When RuO4 on the 2×1 Si(100) surface, each dimer half OH- and half H-terminated, with the OH ends all on one side of the row (molecular adsorption, coverage 0.85 nm⁻²) is calculated with r²SCAN+rVV10 (remark: not checked against measurements; the gap nearly closes, so it's sensitive to the cell and method; at best metastable, as a reacted form is lower in r2SCAN+rVV10; a bond of the surface opens), the E_slab+ads − E_slab − E_ads,free is -2.82 eV.